DFT results

W native oxide, modeled as a-WO3 with 4.1 OH/nm², reaction Si(nPr)(OMe)3 → Si(nPr)(OMe)2* + OMe* (Si(nPr)(OMe)3 = trimethoxy(propyl)silane), 1.46 nm² of surface per supercell / ωB97M-V//r2SCAN+rVV10 (remark: not checked against measurements; one patch of a glass that a learned potential made) / reaction energy with the products still adsorbed, referenced to the separated reactants -1.21 eV
Ru(cyclo-CCHCHCHCH)(CH3)(CO)2* → Ru(CH3)(CO)2* + cyclo-CCHCHCHCH* on Ru(0001) / r2SCAN+rVV10//rev-vdW-DF2 (remark: this method puts whole depositions too far uphill) / energy change of the surface reaction, each species adsorbed on its own 0.82 eV
amorphous SiO2 with 4.1 OH per nm², reaction O-H* + MoCl5 → O-MoCl4* + HCl at a full inhibitor layer of trimethoxy(phenyl)silane (bound by SiPh(OMe)3 + H* → SiC8H11O2* + CH4O; 2.1 per nm²), 1.45 nm² cell / HSE06-D3(BJ)//r2SCAN+rVV10 (remark: not checked against measurements; one patch of a glass that a learned potential made; the slab has a lower form) / energy of the separated products relative to the separated reactants 0.29 eV
the reaction WF3* → WF2* + F* on W(110) / RPBE//rev-vdW-DF2 (remark: this method puts whole depositions too far uphill) / energy change of the surface reaction, each species adsorbed on its own 0.12 eV
amorphous HfO2 with 6.7 OH/nm², reaction Hf(NMe2)4 → HfC8H24N4(H)* (in which the surface's O-H bond parts, with what it took from the surface in brackets; Hf(NMe2)4 = tetrakis(dimethylamido)hafnium) at a full inhibitor layer of methanesulfonic acid (bound by MeSO3H + OH* → CH3SO3* + H2O; 4.2 per nm²), 1.19 nm² of surface per supercell / HSE06-D3(BJ)//r2SCAN+rVV10 (remark: not checked against measurements; a product has no bond to the surface, and might desorb; one patch of a glass that a learned potential made; other bonds change too) / reaction energy with the products still adsorbed, referenced to the separated reactants -0.72 eV
SiH3Cl* → SiH3* + Cl* step on the Si-terminated PtSi(011) slab (axes b < a < c) / RPBE//rev-vdW-DF2 (remark: not checked against measurements) / energy change of the surface reaction, each species adsorbed on its own -1.38 eV
amorphous Si3N4 terminated with 4.3 F atoms and 4.3 NH groups per nm², etch step (*N)SiF3 + HF(g) → *NH + SiF4(g) (HF breaking the last Si-N back bond; once the site has reacted with 2 HF), Si site, reactant r(Si-F) = 1.57, 1.58, 1.58 Å and r(Si-N) = 1.67 Å, rupture of the 1.67 Å bond, A_cell = 1.16 nm² / rev-vdW-DF2//r2SCAN+rVV10 (remark: not checked against measurements; its edge-sharing tetrahedra may be unusually reactive; one patch of a glass that a learned potential made; one site of one small amorphous model; the surface is metastable, as it has a lower form) / energy of the separated products relative to the separated reactants -0.45 eV / reaction energy from separated reactants to adsorbed products -0.71 eV / E_des of the gaseous product 0.26 eV
Mo native oxide, modeled as a-MoO3 with 4.1 OH/nm², reaction O-H* + HfI4 → O-HfI3* + HI, 1.46 nm² of surface per supercell / rev-vdW-DF2//r2SCAN+rVV10 (remark: not checked against measurements; one patch of a glass that a learned potential made) / reaction energy with the products still adsorbed, referenced to the separated reactants -1.08 eV
adsorbed HI + adsorbed O → adsorbed OH + adsorbed I over Mo(321) / optB88-vdW//rev-vdW-DF2 (remark: not checked against measurements) / energy change of the surface reaction, each species adsorbed on its own -1.69 eV
clean Co(0001) surface, reaction MoCl5 → MoCl4* + Cl* at a full inhibitor layer of (dimethylamino)trimethylsilane (bound by SiMe3(NMe2) → SiC5H14N* + ½ H2; 2.0 per nm²), 1.47 nm² of surface per supercell / optB88-vdW//r2SCAN+rVV10 (remark: not checked against measurements; the inhibitors move aside, over an unknown barrier) / reaction energy with the products still adsorbed, referenced to the separated reactants -3.85 eV
pristine TiN(100), reaction WF6 → WF5* + F*, 1.16 nm² of surface per supercell / rev-vdW-DF2//r2SCAN+rVV10 (remark: not checked against measurements; the path was followed in a higher electronic state) / reaction energy with the products still adsorbed, referenced to the separated reactants -4.08 eV
the reaction Co(CH2CHCH2)(CO)* → Co(CO)* + CH2CHCH2* on Co/Si-terminated CoSi2(110) / RPBE//rev-vdW-DF2 (remark: this method puts whole depositions too far uphill) / energy change of the surface reaction, each species adsorbed on its own -1.29 eV
(111) face of germanium capped with fluorine atoms, reaction H(g) + F* → HF(g) (abstraction by a radical) at a surface Ge atom, slab model with a 1.25 nm² lateral cell / RPBE//r2SCAN+rVV10 (remark: not checked against measurements) / overall reaction energy, from separated reactants to separated products -1.99 eV
elementary step CHNC(CH3)NC* + O* → CNC(CH3)NC* + OH* on Ni(111) / r2SCAN+rVV10//rev-vdW-DF2 (remark: not checked against measurements) / energy change of the surface reaction, each species adsorbed on its own -0.66 eV
Al(C2H5)3Cl* dissociation to Al(C2H5)3* + Cl* on the RhAl(110) surface exposing both Al and Rh / r2SCAN+rVV10//rev-vdW-DF2 (remark: this method puts whole depositions too far uphill) / energy change of the surface reaction, each species adsorbed on its own -0.72 eV
reaction of surface-bound NH3 with one bromine adatom to yield NH2 and HBr, both adsorbed, on the Si-terminated (210) face of TiSi (b axis shortest, a axis longest) / optB88-vdW//rev-vdW-DF2 (remark: not checked against measurements) / energy change of the surface reaction, each species adsorbed on its own 1.55 eV
pristine NiAl(110), reaction [C6H6N]* + HfCl4 → Cl* + [C6H6N]HfCl3 at a full inhibitor layer of aniline (bound by aniline → C6H6N* + ½ H2; 4.3 per nm²), 0.92 nm² of surface per supercell / rev-vdW-DF2//r2SCAN+rVV10 (remark: not checked against measurements) / energy of the separated products relative to the separated reactants 0.61 eV
clean C54-TiSi2(001) surface, reaction [C2H5O]* + MoO2Cl2 → Cl* + [C2H5O]MoO2Cl at a full inhibitor layer of ethanol (bound by EtOH → C2H5O* + H*; 5.1 per nm²), 1.57 nm² of surface per supercell / r2SCAN+rVV10 (remark: not checked against measurements; other bonds change too; the slab has a lower form) / reaction energy with the products still adsorbed, referenced to the separated reactants -0.96 eV / energy of the separated products relative to the separated reactants -0.02 eV
decomposition of Ta(N(CH3)2)5* to Ta(N(CH3)2)4* and N(CH3)2* on the aluminum-terminated (110) surface of Al3Ta / optB88-vdW//rev-vdW-DF2 (remark: this method puts whole depositions too far uphill) / energy change of the surface reaction, each species adsorbed on its own -1.77 eV
NCCN(ads) → 2 CN(ads) on Rh(211) / optB88-vdW//rev-vdW-DF2 (remark: not checked against measurements) / energy change of the surface reaction, each species adsorbed on its own -1.81 eV
AlH2Cl* → AlHCl* + H* on the Al-terminated RuAl(100) surface / optB88-vdW//rev-vdW-DF2 (remark: this method puts whole depositions too far uphill) / energy change of the surface reaction, each species adsorbed on its own 0.50 eV
SiICH3* → CH3* + SiI* on Si-terminated tetragonal MoSi2(112) / RPBE//rev-vdW-DF2 (remark: not checked against measurements; the surface itself rearranges) / energy change of the surface reaction, each species adsorbed on its own -0.29 eV
elementary step SiHCl2* → SiCl2* + H* on the Ni-terminated (100) surface of δ-Ni2Si (axes b < a < c) / r2SCAN+rVV10//rev-vdW-DF2 (remark: not checked against measurements) / energy change of the surface reaction, each species adsorbed on its own 0.30 eV
bare TiO2-terminated tetragonal SrTiO3(001), etch step *Ti + *OH + HBr(g) → *Ti-Br + H2O(g) (HBr turning OH into H2O, with its Br going to Ti; once the site has reacted with 1 HBr), periodic surface cell, 1.21 nm² in area / rev-vdW-DF2//r2SCAN+rVV10 (remark: not checked against measurements; the reference surface relaxed to a lower form) / net reaction energy including product desorption, relative to the separated reactants -0.22 eV / reaction energy from the separated reactants to the adsorbed products, before desorption -0.95 eV / energy change on desorption of the gaseous product 0.73 eV